DFT results

AlI₃/Al₃Ti(110) (Al termination, CH₃CH(CH₃)O precoverage 3.6 nm⁻²) (supercell area of 1.4 nm²) was studied in rev-vdW-DF2 (remark: the layer rearranges into a higher form than its reference, and a lower one may exist; an adsorbed state may be short-lived; it may split as it lands), where its work function shift upon adsorption equals 0.71 eV and its wavenumber of the stiffest harmonic adsorbate mode equals 291 1/cm.